bare SnO2(110) in the rutile structure, ordered monolayer of the sulfonic acid C4H10O3S (R-SO3H → RSO3* + H*, R = butyl, H* on a surface anion), areal density 4.66 nm⁻², 2-molecule supercell
functional: BEEF-vdW on rev-vdW-DF2 geometries
remark: not checked against measurements; sensitive to the slab's thickness; not every molecule is bonded to the surface
energy of reaction per attached molecule starting from the unfunctionalised substrate and the gas (negative if downhill): -1.88 eV

hydroxylated α-cristobalite SiO2(101) surface with a single-silanol density of 4.9 OH/nm², etch step (*O)2(*S)SiF + HF(g) + NH3(g) → (*O)(*S)SiF2 + *OH + NH3(g) (HF breaking the Si-O back bond, with NH3 as the proton's relay; S in place of one of the site's O neighbours), periodic surface cell, 1.63 nm² in area
functional: r2SCAN+rVV10
remark: a proton is already shared or passed in the adsorbed state
zero-point correction to the co-adsorption energy of both molecules before reaction: 0.22 eV